| crystal | space group | system | theory | remark | result |
|---|---|---|---|---|---|
| Ti9NbZn2 | P4/mmm, tetragonal | Hf incorporated on the Ti sublattice (Hf_Ti) (site 2 of 4), 1-in-18 replacement | HSE06 hybrid DFT | doubtful: it includes the strain energy of another functional's geometry | substitution energy 0.26 eV |
| Mg4Au3Ga | P4/mmm, tetragonal | (110) surface, 4.6 Å slab | r2SCAN meta-GGA | - | surface energy 0.84 J/m2 |
| IrCo2AgAl4 | R-3m | - | SevenNet-l3i5 (machine-learned potential) | - | lowest optical phonon at the zone centre (negative if imaginary) 70.93 cm⁻¹ |
| TiTa | P4/nmm, tetragonal | (100) surface, 8.2 Å slab | DFT (PBEsol) | - | work function 3.64 eV |
| lithium peroxide | C2/m, monoclinic | Mg incorporated on the Li sublattice (Mg_Li), 6.25% Mg doping | mTASK | - | calculated gap between filled and empty levels 2.337 eV |
| MoSi2-type Cr2Al | - | Zr incorporated on the Al sublattice (Zr_Al), 1-in-9 replacement | HSEsol | - | density of states within about 0.4 eV of the Fermi level 0.460 states/eV per atom |
| HfZrCSi | P4/mmm, tetragonal | - | HSE06 hybrid DFT | - | calculated band gap 0.00 eV |
| Mg2MnI6 | - | neutral Mg vacancy in a sheet, 36-atom cell | HISS | - | calculated widest gap near the Fermi level 3.785 eV; calculated gap between filled and empty levels 0.044 eV; net spin moment of the cell 18 μB; largest spin moment on one atom 4.736 μB |